formula	theory	remark	d_min(Br–Mo), adsorbate Br to surface Mo [Å]	d_min(C–Mo), adsorbate C to surface Mo [Å]	d_min(H–Mo), adsorbate H to surface Mo [Å]	d(Al–Br) in the adsorbate [Å]	maximum Al–C bond distance in the adsorbate [Å]
Al(CH₃)₃Br on Mo(111)	rev-vdW-DF2	some starts fell apart, so it may be short-lived	2.64	2.49	2.09	2.55	2.02